At the MACE-MPA-0 (machine-learned potential) level, MgSn2Bi2 (space group Cmc21, no. 36) (in the unit cell of MgSn2Sb2) (remark: without LO-TO splitting) shows an ω_max(Γ) of 160 cm-1.

At the DFT-PBEsol level, Hf4PtPd (space group P4/mmm, no. 123) (+2.4% strain along [001], no Poisson relaxation) (remark: without LO-TO splitting) shows an ω_max(Γ) of 168 cm-1.

According to DFT-PBEsol, ordered RuGa0.5Al0.5 (space group Fm-3m, no. 225) (in the unit cell of Co2GaAl) (remark: without LO-TO splitting) has an ω_max(Γ) of 423 cm-1.

At the PET-OMat-S (machine-learned potential) level, TlCoCl3 (space group P63/mmc, no. 194) (remark: without LO-TO splitting) shows an ω_max(Γ) of 254 cm-1.